r²SCAN+rVV10 run on α-cristobalite SiO2(101) surface with 4.9 single silanol groups per nm², band of the bend of CH bonded to two C and Hf (mixed with the C-C stretch of CH bonded to two C and Hf; the 3rd highest in wavenumber of 5 such; 8 modes per cell) at the reacting site after the step O-Hf(C5H5)2Cl* + H2O → O-Hf(C5H5)2(OH)* + HCl (earlier: HfCp2Cl2 binds at O-H and loses Cl as HCl), cell area 1.6 nm² (remark: such values missed their lab check in r2SCAN+rVV10; the product may have lower forms) finished: harmonic wavenumber (intensity-weighted mean) = 1075 cm-1, harmonic wavenumber with D in place of H = 772 cm-1